With r2SCAN-D4//ωB97X-D3(BJ), we obtain for the electron-induced dipolar dissociation of gaseous InClI2 into Cl⁻ and InI2⁺ (remark: not checked against measurements) a thermochemical reaction threshold ΔE(0 K) of 7.47 eV.
With B2GP-PLYP-D3(BJ)//ωB97X-D3(BJ), we obtain for the gas-phase dissociative ionization e⁻ + Si(NMe2)2(OiPr) → Si(NMe2)(OiPr) + NMe2⁺ + 2 e⁻ (remark: not checked against measurements; a ground state's spin is unsure; the ion is taken intact, though it has a lower isomer) a thermochemical reaction threshold ΔE(0 K) of 10.71 eV.
With ωB97M-V//ωB97X-D3(BJ), we obtain for the gas-phase dissociative ionization e⁻ + InMe(OiPr) → InMe⁺ + OiPr + 2 e⁻ (remark: not checked against measurements) a thermochemical reaction threshold ΔE(0 K) of 9.30 eV.
With B2GP-PLYP-D3(BJ)//ωB97X-D3(BJ), we obtain for the gas-phase dissociative ionization e⁻ + HfF4(thf) → HfF4 + THF⁺ + 2 e⁻ (thf: tetrahydrofuran) (remark: not checked against measurements) a thermochemical reaction threshold ΔE(0 K) of 10.45 eV.
Calculations on the electron-induced loss of a singly charged hydrogen cation from gas-phase GeHF3 leaving neutral GeF3 and 2 free electrons with B2GP-PLYP-D3(BJ)//ωB97X-D3(BJ) (remark: not checked against measurements) yield a thermochemical reaction threshold ΔE(0 K) of 17.16 eV.
With B2GP-PLYP-D3(BJ)//ωB97X-D3(BJ), we obtain for the reaction Nb(O)H2(g) + e⁻ → Nb(O)H⁺(g) + H(g) + 2e⁻ (remark: not checked against measurements) a thermochemical reaction threshold ΔE(0 K) of 10.36 eV.
Calculations on the gas-phase dissociative ionization e⁻ + AlH3(AsH3) → AlH2(AsH3)⁺ + H + 2 e⁻ with CCSD(T)//ωB97X-D3(BJ) (remark: not checked against measurements) yield a thermochemical reaction threshold ΔE(0 K) of 9.51 eV.
Calculations on the reaction Rh(O)H(g) + e⁻ → RhO⁺(g) + H(g) + 2e⁻ with CCSD(T)//ωB97X-D3(BJ) (remark: not checked against measurements; some of this molecule's thresholds have a large triples correction) yield a thermochemical reaction threshold ΔE(0 K) of 11.24 eV.
Calculations on dissociative electron attachment to gas-phase CuCl(NH2) yielding Cu(NH2)⁻ + Cl with B2GP-PLYP-D3(BJ)//ωB97X-D3(BJ) (remark: not checked against measurements; the double hybrid and the other functionals disagree) yield a thermochemical reaction threshold ΔE(0 K) of 1.94 eV.
With ωB97M-V//ωB97X-D3(BJ), we obtain for the gas-phase dissociative ionization e⁻ + BH3(thf) → BH3⁺ + THF + 2 e⁻ (thf: tetrahydrofuran) (remark: not checked against measurements) a thermochemical reaction threshold ΔE(0 K) of 12.73 eV.
With PBE0-D3(BJ)//ωB97X-D3(BJ), we obtain for the gas-phase dissociative electron attachment e⁻ + Ti(MeCp)Br3 → Ti(MeCp)Br2⁻ + Br (remark: not checked against measurements) a thermochemical reaction threshold ΔE(0 K) of 1.38 eV.
Calculations on the gas-phase dissociative electron attachment e⁻ + GeCp(OH) → Ge(OH)⁻ + Cp with PBE0-D3(BJ)//ωB97X-D3(BJ) (remark: not checked against measurements) yield a thermochemical reaction threshold ΔE(0 K) of 2.15 eV.
With r2SCAN-D4//ωB97X-D3(BJ), we obtain for the gas-phase dissociative electron attachment e⁻ + Ru(allyl)Br(CO)2 → Ru(allyl)Br(CO)⁻ + CO (remark: not checked against measurements) a thermochemical reaction threshold ΔE(0 K) of -0.28 eV.
With PBE0-D3(BJ)//ωB97X-D3(BJ), we obtain for the gas-phase dissociative electron attachment e⁻ + Ti(MeCp)F3 → Ti(MeCp)F2 + F⁻ (remark: not checked against measurements) a thermochemical reaction threshold ΔE(0 K) of 2.00 eV.
With ωB97M-V//ωB97X-D3(BJ), we obtain for dissociative electron attachment to gas-phase SiOFBr yielding SiFBr⁻ + O (remark: not checked against measurements) a thermochemical reaction threshold ΔE(0 K) of 4.45 eV.
Calculations on the dissociative attachment process e + N2H4 → H⁻ + N2H3 in the gas phase (parent molecule: hydrazine) with ωB97M-V//ωB97X-D3(BJ) (remark: not checked against measurements) yield a thermochemical reaction threshold ΔE(0 K) of 2.66 eV.
With B2GP-PLYP-D3(BJ)//ωB97X-D3(BJ), we obtain for the electron-induced loss of a singly charged chlorine cation from gas-phase CFClI2 leaving neutral CFI2 and 2 free electrons (remark: this method's mean absolute error is over its lab check's limit) a thermochemical reaction threshold ΔE(0 K) of 15.93 eV.
Calculations on the electron-induced loss of a singly charged fluorine cation from gas-phase PtOF2 leaving neutral PtOF and 2 free electrons with CCSD(T)//ωB97X-D3(BJ) (remark: not checked against measurements; a ground state's spin is unsure) yield a thermochemical reaction threshold ΔE(0 K) of 19.99 eV.
Calculations on the gas-phase dissociative electron attachment e⁻ + Ti(SiH3)Cl3 → Ti(SiH3)Cl2⁻ + Cl with CCSD(T)//ωB97X-D3(BJ) (remark: not checked against measurements; some of this molecule's thresholds have a large triples correction) yield a thermochemical reaction threshold ΔE(0 K) of 2.27 eV.
Calculations on the gas-phase dissociative ionization e⁻ + SiMe3(NCO) → SiMe2(NCO)⁺ + CH3 + 2 e⁻ with ωB97M-V//ωB97X-D3(BJ) (remark: not checked against measurements) yield a thermochemical reaction threshold ΔE(0 K) of 10.42 eV.
With B2GP-PLYP-D3(BJ)//ωB97X-D3(BJ), we obtain for the electron-induced loss of a singly charged fluorine cation from gas-phase IrF(CO)2 leaving neutral Ir(CO)2 and 2 free electrons (remark: not checked against measurements) a thermochemical reaction threshold ΔE(0 K) of 22.10 eV.
With B2GP-PLYP-D3(BJ)//ωB97X-D3(BJ), we obtain for the reaction TeOBr(g) + e⁻ → TeBr⁺(g) + O(g) + 2e⁻ (remark: not checked against measurements) a thermochemical reaction threshold ΔE(0 K) of 12.09 eV.
Calculations on the gas-phase dissociative ionization e⁻ + W(CO)3(N2) → W(CO)2(N2) + CO⁺ + 2 e⁻ with B2GP-PLYP-D3(BJ)//ωB97X-D3(BJ) (remark: not checked against measurements) yield a thermochemical reaction threshold ΔE(0 K) of 16.57 eV.
With r2SCAN-D4//ωB97X-D3(BJ), we obtain for the reaction AlFCl2(g) + e⁻ → AlFCl⁺(g) + Cl(g) + 2e⁻ (remark: not checked against measurements) a thermochemical reaction threshold ΔE(0 K) of 13.23 eV.